Simulation summary

## InGaZnO$_4$ in the amorphous state, In atom (bonded to 5 O; 2.85 Å from the defect) at an O vacancy holding one H (charge +1; as H on metal; the missing O was bonded to 2 Ga and 1 Zn; nearest metals Ga at 1.8 Å, Zn at 2.0 Å, Ga at 2.8 Å, In at 2.9 Å and In at 3.4 Å)
DFT (r2SCAN) results
remark: such values missed their lab check, which had only other elements; a learned potential made the glass; includes a lasting rearrangement of the glass
quadrupole coupling C_Q of ¹¹⁵In: -231 MHz
field-gradient asymmetry η: 0.33